Q: What does TASK give for interstitial chlorine near the interface of SiO2 on Si3N4 (d = 2.5 Å from interface 2 into a-SiO2, bonding: 1 N (q = +1), 1 Si (q = -1)) (remark: one site in one model; the same calculation in HSE06 missed its lab check)?
A: The (0/-1) charge transition level above the VBM of amorphous Si3N4 is 0.61 eV.

Q: What does HSE06 ΔSCF on r2SCAN geometries give for the S–Zn complex (S_N–Zn_Al) in AlN (aluminum nitride) (charge 0, atom: Al with 3 N at 1.86 Å and 1 S at 2.23 Å, 2.2 Å from the defect) (remark: such values missed their lab check, which had only other elements)?
A: The Al 2p core-level shift relative to the perfect crystal is 0.23 eV.

Q: What does rev-vdW-DF2 give for the band of the symmetric N-C stretch of CH2 bonded to C and N (mixed with the C-C stretch of CH3 bonded to C; rock of CH3 bonded to C; the higher in wavenumber of 2 such; one mode per cell) at the reacting site after the step Si-H* + Hf(NEt2)4 → Si-Hf(NEt2)3* + HNEt2 on (2×1)-reconstructed Si(100) surface with each dimer atom capped by a single H (1.2 nm² supercell) (remark: the product may have lower forms)?
A: The ⟨d⟩ of the stretching bonds is 1.466 Å.

Task: estimate the r2SCAN result for the C–Ta complex (C_O–Ta_Hf) in ordered Hf0.5Zr0.5O2 (Pc, no. 7) (+3 charge state, polar o-phase, Hf and Zr ordered on alternate (001) planes, O site with O–Hf = 2.04–2.13 Å (×2) and O–Zr = 2.17 Å (×1)).
Answer: Bader effective charge of an individual O atom at a distance of 3.0 Å from the defect center -1.32 e, Bader effective charge of an individual O atom at a distance of 3.1 Å from the defect center -1.31 e, O Bader charge averaged over 3 atoms located 3.2 Å from the center of the defect -1.31 e, Bader effective charge of an individual Zr atom at a distance of 3.2 Å from the defect center 2.69 e, Bader effective charge of an individual O atom at a distance of 3.4 Å from the defect center -1.34 e and O Bader charge averaged over 2 atoms located 3.5 Å from the center of the defect -1.33 e

Q: What does LAK on r2SCAN geometries give for an H atom (neighbours In at 1.75 Å (which has 4 O), In at 2.38 Å (5 O); nearest O at 2.66 and 2.88 Å) at an O vacancy holding two H (charge 0; as two H on metals; the missing O was bonded to 3 In; nearest metals In at 2.0 Å, In at 2.3 Å, In at 2.5 Å, Zn at 2.9 Å and In at 3.4 Å) in amorphous oxide of In and Zn in the atomic ratio 5:1 (remark: such values missed their lab check, which had only other elements; a learned potential made the glass)?
A: The ²H QCC (C_Q) is 0.059 MHz and the EFG asymmetry parameter η is 0.24.

Task: estimate the rev-vdW-DF2 result for the decomposition of AlH(CH3)2* to Al(CH3)2* + H* over Al/Sc-terminated Al3Sc(111) in the presence of preadsorbed atomic chlorine (8.6 atoms/nm²) (1.16 nm² surface supercell) (remark: this method puts whole depositions too far uphill; the layer rearranges into a higher form than its reference, and a lower one may exist).
Answer: reaction energy relative to isolated adsorbed species, without coadsorbate interactions -0.32 eV

Task: estimate the r2SCAN + T-matrix and Boltzmann transport result for Gd on Ga's site in beta-Ga2O3 (C2/m) (octahedral Ga site, neutral, averaged over directions) (remark: this method missed its lab check).
Answer: 300 K lattice thermal conductivity at a defect density of 1E17 cm-3 18.7 W/(m K), lattice component of the thermal conductivity at room temperature with 1 × 10¹⁸ defects per cm³ 18.6 W/(m K), phonon contribution to the thermal conductivity at room temperature with 1 × 10¹⁹ defects per cm³ 17.5 W/(m K), κph (T = 300 K, N_def = 1 × 10²⁰ cm⁻³) 13.4 W/(m K) and phonon thermal conductivity at room temperature and a defect density of 1 × 10²¹ cm⁻³ 6.92 W/(m K)

Task: estimate the LAK on r2SCAN geometries result for an O atom (bonded to 3 In and 1 Zn; 2.75 Å from the defect) at interstitial H (charge +1; as a hydroxyl; nearest metals In at 2.6 Å, In at 2.7 Å, In at 2.8 Å, Zn at 3.0 Å and In at 3.1 Å) in amorphous oxide of In and Zn in the atomic ratio 1:1 (remark: such values missed their lab check; a learned potential made the glass).
Answer: ¹⁷O C_Q -3.05 MHz

Task: estimate the r2SCAN+rVV10 result for the reaction H2 → H* + H* (dissociative adsorption) on bare Ni(111) (0.83 nm² cell).
Answer: ZPE(TS) − ZPE(adsorbed state) -0.09 eV, zero-point energy correction to the transition-state energy relative to the separated reactants 0.01 eV, ZPE shift of the initial-state adsorption energy (before reaction) 0.10 eV and zero-point energy correction to the reaction energy from the separated reactants to the product 0.09 eV

Q: What does collision-limit rate theory on ωB97M-V//ωB97X-D3(BJ) give for VCl4 + BH3 → VHCl3 + BH2Cl (gas-phase ligand exchange) (remark: not checked against measurements; no saddle was found, and the real rate may be far lower; a second search found a slower path, over a saddle)?
A: The log10 of an upper bound on the fraction of collisions that lead to reaction at 100 °C in the high-pressure limit is -1.1, the log10 of an upper bound on the fraction of collisions that lead to reaction at 200 °C in the high-pressure limit is -0.5, the log10 of an upper bound on the fraction of collisions that lead to reaction at 300 °C in the high-pressure limit is -0.3 and the log10 of an upper bound on the fraction of collisions that lead to reaction at 400 °C in the high-pressure limit is -0.2.

Task: estimate the rev-vdW-DF2//r2SCAN+rVV10 result for the etch step (*Ge)GeHCl2 + HCl(g) → *GeH + GeHCl3(g) (HCl breaking the last Ge-Ge back bond) on (111) surface of germanium with every outermost atom terminated by a single hydrogen atom (1.25 nm² supercell) (remark: r2SCAN+rVV10 missed its lab check on barriers; a lower path may exist).
Answer: activation energy Ea with respect to the adsorbed reactant state 1.81 eV, E(TS) − E(separated reactants) 1.57 eV and E(TS) − E(adsorbed products) 1.65 eV

Q: What does r2SCAN give for Hf on Ge's site next to a vacancy of O in alpha-quartz GeO2 (P3121) (charge +2)?
A: The Bader effective charge of an individual O atom at a distance of 2.3 Å from the defect center is -1.19 e, the Bader effective charge of an individual O atom at a distance of 2.7 Å from the defect center is -1.22 e, the Bader effective charge of an individual Ge atom at a distance of 2.8 Å from the defect center is 2.48 e, the Bader effective charge of an individual O atom at a distance of 2.8 Å from the defect center is -1.23 e, the O Bader charge averaged over 2 atoms located 3.0 Å from the center of the defect is -1.23 e and the Bader effective charge of an individual O atom at a distance of 3.2 Å from the defect center is -1.27 e.

Task: estimate the transition-state theory on HSE06-D3(BJ)//r2SCAN+rVV10 result for the reaction O-ZrCl3* + H2O → O-ZrCl2(OH)* + HCl (co-reactant's ligand exchange; following O-H* + ZrCl4 → O-ZrCl3* + HCl; the grafted Zr is bonded to one O and one OH of the surface) on OH-functionalized amorphous HfO2 (6.7 groups/nm²) (1.19 nm² surface cell) (remark: r2SCAN+rVV10 missed its lab check on barriers; a higher saddle may lie on the way; one patch of a glass that a learned potential made; the barrier may be largely the molecule's release from another site; the products lie above the transition state; the saddle may be that of another motion).
Answer: log10 of the rate constant (s⁻¹) for reaction from the adsorbed state at 400 °C 8.0

Q: What does HSE06 at r2SCAN's lattice give for the N–P complex (N_O–P_Si) in tetragonal ZrSiO4 (I4_1/amd, no. 141) (charge 0, Cs symmetry, local vibrational mode: the 2nd highest of 2, in a phonon gap) (remark: its lab check passed, but had no case like this; may lie within the host's longitudinal optical band)?
A: The harmonic frequency is 704 cm-1.

Q: What does rev-vdW-DF2//r2SCAN+rVV10 give for the reaction ZnEt2 → ZnEt* + Et* (dissociative adsorption) on bare Nb(110) (1.23 nm² cell) (remark: r2SCAN+rVV10 missed its lab check on barriers)?
A: The energy barrier measured from the adsorbed state is 0.07 eV, the apparent activation energy (TS relative to the separated reactants) is -1.42 eV and the energy barrier of the reverse step is 1.05 eV.

Q: What does rev-vdW-DF2 give for Bi_1 on clean GaN(10-10) (remark: the same calculation in r2SCAN+rVV10 missed its lab check on barriers)?
A: The hopping diffusion barrier E_hop along the lowest-barrier direction is 0.688 eV and the Ed (hopping, second easiest direction) is 1.432 eV.

Task: estimate the B3LYP-D4/C-PCM result for the aqueous cleavage of the Hf-O bond of Hf(OH)3-OY(OH)2(H2O) (a cluster model of doped or mixed HfO2) by HCl (3 additional explicit water molecules, 1 M preassociated etchant, incoming ligand binds to the metal first) (remark: this method missed its lab check; the metal has fewer neighbors than in many solids, so may react far more easily than its film; the metal may hold too few waters; ωB97M-V's barriers on metals are below measured ones; forms with a further bridge, which can be much lower, were left out).
Answer: Gibbs free energy at 25 °C of the upper point relative to the lower point (points taken from the ωB97M-V barrier) 48.7 kJ mol⁻¹

Task: estimate the harmonic transition-state theory on rev-vdW-DF2 result for the reaction Ti(HN(CH3)2)CpN* → TiCpN* + HN(CH3)2* on N/Ti-terminated TiN(100) (remark: this method missed its lab check on barriers).
Answer: log10 of the rate constant of the forward reaction in s⁻¹ at 200 °C 1.7, log10 of the rate constant of the forward reaction in s⁻¹ at 300 °C 3.6 and log10 of the rate constant of the forward reaction in s⁻¹ at 400 °C 5.0

Task: estimate the HSE06 ΔSCF on r2SCAN+rVV10 geometries result for a surface Ti atom (bonded to 5 O, and to Cl of the adsorbate; 1.6 Å below the adsorbate-free surface's top heavy atom; one of 3 alike) beside intact adsorbed ZrCl4 on hydroxylated anatase TiO2(001) slab with 4.7 terminally bound OH per nm² of surface (adsorbate coverage of 0.78 per nm²) (remark: its lab check passed, but had no case like this; the real surface's full reconstruction is left out; less sure, as electrons probably drifted into a level that the hole pulls down; less sure for a transition metal in a compound).
Answer: EB(Ti 2p3/2) − EB(substrate Ti 2p3/2) -0.16 eV

Q: What does DLPNO-CCSD(T)/CBS//B3LYP-D4 plus ωB97M-V/SMD solvation give for the aqueous-phase reaction of F⁻ with SiH(SiH3)2-SiH3 (Si cluster model) that breaks the Si-Si bond (A-type (associative) path, +1 explicit H2O, 1 M etchant) (remark: this method missed its lab check; with so few waters the separated reactants lie too high, so the etchant seems too reactive)?
A: The Gibbs free energy of the reactant complex relative to the separated reactants at 25 °C is 23.6 kJ mol⁻¹, the G_rel of the 1st intermediate (adduct, T = 25 °C, referenced to separated reactants) is 20.3 kJ mol⁻¹, the free energy of the Si–Si cleavage transition state TS2 at 25 °C relative to the reactants at infinite separation is 81.6 kJ mol⁻¹, the ΔG of the second intermediate vs. separated reactants (bond broken, new group bound to the center, 25 °C) is 68.2 kJ mol⁻¹, the ΔG(25 °C) for separated reactants → TS3 (H transfer accompanying Si–O formation) is 83.9 kJ mol⁻¹ and the Gibbs energy ΔG of the post-reactive complex relative to the reactants at infinite separation (25 °C) is -34.9 kJ mol⁻¹.

Q: What does LAK with a full core hole on r2SCAN geometries give for an O atom (of a hydroxyl; neighbours In at 2.21 Å (which has 6 O), In at 2.24 Å (5 O), In at 2.37 Å (6 O); H at 0.992 Å; 0.99 Å from the defect) at interstitial H (charge +1; as a hydroxyl; nearest metals Ga at 2.5 Å, In at 2.6 Å, In at 2.6 Å, In at 2.9 Å and In at 3.1 Å) in amorphous mixed oxide of indium, gallium and zinc in the atomic proportions 5:1:3 (remark: such values missed their lab check; a learned potential made the glass)?
A: The ΔE_onset (O K-edge XAS, relative to the same atom without the defect) is 1.97 eV and the O K-edge XAS centroid shift vs. the same atom in the defect-free structure is 1.23 eV.

Q: What does rev-vdW-DF2//r2SCAN+rVV10 give for the reaction Sn(CF3COO)4* → Sn vacancy + Sn(CF3COO)4(g) at a top Sn atom (originally bonded to 5 O and 1 F) on fluorinated (110) face of rutile-phase SnO2 carrying 9.3 fluorine atoms per square nanometer (surface unit cell of 1.29 nm²) (remark: not checked against measurements; a state may be metastable; sensitive to the slab's thickness)?
A: The etch product desorption energy is 2.44 eV.

Task: estimate the binary-encounter-Bethe (BEB) theory on G0W0 levels//ωB97X-D3(BJ) result for gaseous Lu(OH)2 (name: dihydroxolutetium) (remark: not checked against measurements).
Answer: electron-impact TICS at 8 eV 0.445 Å², electron-impact TICS at 10 eV 0.897 Å², electron-impact TICS at 12 eV 1.40 Å², electron-impact TICS at 15 eV 2.53 Å², electron-impact TICS at 20 eV 4.17 Å² and electron-impact TICS at 30 eV 6.18 Å²

Q: What does r2SCAN on r2SCAN+rVV10 geometries give for a C atom (bonded to 3 H and C) of intact adsorbed acetic acid on bare Cu2O(111) surface (adsorbate coverage of 0.81 per nm²) (remark: another termination may be more stable; the surface is metastable, as it has a lower form; includes a rearrangement of the slab)?
A: The atoms-in-molecules (AIM) charge on C in the ground state is 0.03 e.

Task: estimate the r2SCAN+rVV10 with HSE06 band edges result for a Mn interstitial in cubic ordered AlSb0.75As0.25 (P-43m, no. 215) (ordered phase of the alloy, optimal growth conditions for incorporation, Mn chemical potential -0.45 eV relative to its elemental reference) (remark: a lower state may be missing; not checked against measurements).
Answer: defect formation energy of the +2 charge state for EF at the valence band edge 0.20 eV, defect formation energy of the +1 charge state for EF at the valence band edge 1.03 eV and defect formation energy with EF halfway between the VBM and CBM 1.63 eV

Q: What does HISS give for O interstitial near the interface of SiO2 and Si0.5Ge0.5(001) strained to Si (in Si0.5Ge0.5, 0.8 Å from interface 2, bonds to 2 Si in charge state 0, to 2 Si in charge state -2) (remark: one site in one model; one charge is only metastable; the defect moves or rebonds away from this site; not converged with the cell's size; its depth differs with its charge; the same calculation in HSE06 missed its lab check)?
A: The Fermi level position above the Si0.5Ge0.5 VBM where the stable charge state changes between 0 and -1 is 3.51 eV and the Fermi level position above the Si0.5Ge0.5 VBM where the stable charge state changes between 0 and -2 is 2.24 eV.

Task: estimate the rev-vdW-DF2 result for the band of the antisymmetric C-H stretch of CH3 bonded to Al (4 modes per cell) at the reacting site after the step Hf-O-H* + AlMe3 → Hf-O-AlMe2* + CH4 (earlier: HfCl4 binds at O-H and loses Cl as HCl, then H2O replaces the grafted group's Cl with OH, releasing HCl (three times)) on α-cristobalite SiO2(101) with 4.9 single silanols per nm² (1.6 nm² cell) (remark: not checked against measurements; the product may have lower forms).
Answer: IR band intensity per simulation cell (electric field along the surface normal) 16 km/mol

Task: estimate the r2SCAN result for a free-standing 1.05 nm diameter [010] nanowire of Ni2Si (Pnma) (30 atoms per repeat, as Ni20Si10).
Answer: fractional coordination loss 1 − ⟨Z⟩/Z_bulk of the ideal cut (neighbors within 2.78 Å) 23 % and fraction of undercoordinated atoms in the ideal bulk-cut structure 67 %

Q: What does HSE06+D3(BJ) give for S_O near the amorphous Al2O3/MoS2 monolayer heterointerface (a-Al2O3 side, 3.6 Å from interface 1, site with 3 Al nearest neighbors) (remark: one site in one model; a metastable level; not converged with the cell's size; this method missed its lab check; includes rebonding)?
A: The ε_vert(+1 → 0) − E_VBM(monolayer MoS2) is 2.09 eV, the E_rel (q: +1 → 0, after the vertical transition) is 1.57 eV and the ΔQ between the relaxed geometries of charge states +1 and 0 is 4.3 amu^½ Å.

Q: What does DLPNO-CCSD(T)/CBS//B3LYP-D4 plus ωB97M-V/SMD solvation give for the reaction of H3O⁺(aq) with the SiO2 model cluster Si(OSiH3)F2-OSiH3 that hydrolyzes the Si–O bond (microsolvated by 2 extra waters, 1 mol/L etchant, associative route) (remark: this method missed its lab check; the change with temperature is unreliable; a lower path may exist; probably too high, as the hydronium must stay beside the bond)?
A: The lg(k/s⁻¹) per bond from Eyring theory at 80 °C and c(etchant) = 1 mol/L is -2.2 and the lg(k/s⁻¹) per bond from Eyring theory at 160 °C and c(etchant) = 1 mol/L is -1.0.

Task: estimate the r2SCAN with HSE06 band edges result for a Mn interstitial in tetragonal TiPbO3 (P4mm, no. 99) (remark: a lower state may be missing).
Answer: ZPL (h⁺ capture at q = +2) 1.71 eV, lattice relaxation energy for hole capture by the +2 charge state 0.53 eV, mean energy of the phonons coupled to hole capture by a centre of charge +2 47 meV, lower bound on the Huang–Rhys factor S for hole capture in charge state +2 11.2, ΔEb (classical, nonradiative hole capture, q = +2) 0.65 eV and free-to-bound emission linewidth at room temperature (hole capture in charge state +2) 0.44 eV

Q: What does harmonic transition-state theory on optB88-vdW//rev-vdW-DF2 give for the reaction NiCp(NO)* → Ni(Cp)* + NO* on Al/Ni-terminated NiAl(110) precovered with 22.4 Ni per nm² (0.94 nm² surface supercell) (remark: the same calculation in rev-vdW-DF2 missed its lab check on clean surfaces' barriers; the surface itself rearranges; the layer rearranges into a higher form than its reference, and a lower one may exist; may be too fast, as any rise to the separated fragments isn't counted)?
A: The reactive sticking coefficient at 300 °C (log10) is 0.0.